Calculated properties

Formula	Symmetry	Theory	Mean atomic volume [Å^3/atom]
trigonal Sn3NbHf4	P-31m	r2SCAN	21.3